DFT results

At the optB88-vdW//rev-vdW-DF2 level, CH2CH on Al/Co-terminated CoAl(110) (remark: the same calculation in rev-vdW-DF2 missed its lab check) shows a formation energy referenced to gas-phase CH4 and H2 of 1.57 eV.